formula & symmetry & functional & mean atomic volume [Å³ per atom] \\
\hline
ordered Cd0.5Zn0.375Hg0.125Se0.5Te0.5 & Cm & Stillinger-Weber (force field) & 28 \\
Al2TeSe4 & I4/m & sX-LDA & 25 \\
Ga4As3Bi & P-43m & HSEsol & 24 \\
ordered ScZrFeSi0.5Ge1.5 & Cm & HSE06 & 16 \\
ordered Hf0.75Zr0.25Fe & P4/mmm & MACE-MPA-0 (machine-learned potential) & 16 \\
ZnIrCrTi & F-43m & r²SCAN & 14 \\
SnAgFrCl6 & P312 & HISS & 36 \\
CoRuTa2Si2 & R-3m & GGA-PBEsol & 16 \\